Simulation summary

- zinc metavanadate (ZnV2O6) in No. 12: PBE average of the 6 shortest interatomic distances from the Zn site 2.161 angstrom
- W2SSeTe2 in P3m1, -1.5% biaxial strain in the (0001) plane: GW (G₀W₀@PBE) calculated band-gap energy 1.0 eV
- TaVC2 in No. 123: PBE density 10.33 g/cm3, mean nearest-neighbour (NN) spacing 2.169 angstrom, a-axis length 3.079 angstrom, lattice parameter c 4.338 angstrom, average of the 6 shortest interatomic distances from the V site 2.175 angstrom
- MgZnSnO4 in No. 74, at 6 GPa: HSE06@PBE calculated minimum vertical band gap 3.515 eV
- TeSe5 in No. 5, -1.2% isotropic strain within the (001) plane: PBE+D3(BJ) maximum first-shell Te–neighbour separation r_max 2.647 angstrom, (001) out-of-plane strain 0.757 %
- ScSb3Se2Te4 in R3m: LDA calculated minimum vertical band gap 0.458 eV
- Sr6V3FeO14 in Amm2: r2SCAN net spin moment 0.3 Bohr magnetons per atom
- Mn6ZnGaC2 in No. 123: PBEsol net spin moment 1.0 Bohr magnetons per atom
- SnPbZrTiO6 in No. 44: PBEsol hole eff. mass (directional harmonic avg.) 0.547 m_e
- AlGaSb2 in No. 115: LDA calculated band-gap energy 0.4 eV
- Fe3Ni3B2 in No. 4: PBE a-axis length 4.406 angstrom, lattice parameter b 5.284 angstrom, lattice parameter c 6.619 angstrom, lattice angle β of the conventional cell 90.10 °
- TiTa3NbC5 in No. 160, +0.75% isotropic strain within the (10-10) plane: PBE lattice parameter c 38.79 angstrom, density 11.07 g/cm3, mean nearest-neighbour (NN) spacing 2.221 angstrom, minimum first-shell coordination distance d_min of C 2.194 angstrom, maximum first-shell C–neighbour separation r_max 2.259 angstrom, (10-10) out-of-plane strain -0.456 %